Within r2SCAN+rVV10, a Cl atom (bonded to Mo, and to Ti of the surface; one of 3 alike) of intact adsorbed MoOCl4 on clean TiN(100) surface (coverage = 0.86/nm2) (remark: partly dissociated, with a bond stretched by over 18%; may be in another magnetic state) is found to have a chlorine–molybdenum bond length of 2.45 Å, a distance from adsorbate Cl to the bonded surface Ti atom of 2.42 Å and a height above the topmost non-hydrogen atom of the adsorbate-free surface of 2.4 Å.